Calculations on rhombohedral Ba2Ga6PdPt (R-3m, rhombohedral) with MACE-MPA-0 (machine-learned potential) yield an incompressibility of 63 GPa.
With PET-OMAD-S (machine-learned potential), we obtain for Ta3W2Ru (P4/mmm) an incompressibility of 242 GPa.
Calculations on orthorhombic Co6P6TiZr2 (Fmmm, orthorhombic) with SevenNet-0 (machine-learned potential) yield an incompressibility of 160 GPa.
Calculations on tetragonal ordered Sc0.5Al0.5N (P-4m2, tetragonal) with HSE06 yield an incompressibility of 175 GPa.
Calculations on AuGaS2 (Ibam) with PET-OMat-S+D3(BJ) (machine-learned potential) yield an incompressibility of 30 GPa.
Calculations on Sc2HfCu (P4/mmm) with PET-OMAD-S (machine-learned potential) yield an incompressibility of 79 GPa.
With PET-MAD-S 1.6 (machine-learned potential), we obtain for monoclinic Au3CsSe2 (C2/m, monoclinic) an incompressibility of 13 GPa.
Calculations on monoclinic Co3Fe2Ni2 (C2/m, monoclinic) with PBEsol yield an incompressibility of 227 GPa.